compound & system & theory & result \\
\hline
TS of the protolysis NbI$_{5}$(g) + CH$_{3}$CH(CH$_{3}$)OH(g) → Nb(CH$_{3}$CH(CH$_{3}$)O)I4(g) + HI(g) & on the singlet potential energy surface & ωB97X-D3(BJ) & H···I separation in the nascent bond 1.75 Å; Mayer bond order of the incipient H···I bond 0.70 \\
complex of Hf(SiCl$_{3}$)I$_{3}$ with HI resulting from gas-phase silyl group transfer between HfI$_{4}$ and SiHCl$_{3}$ & 2S+1 = 1 & ωB97X-D3(BJ) & H-I bond distance (bond that forms during the reaction) 1.61 Å; H–I Mayer BO (bond made in the reaction) 0.95 \\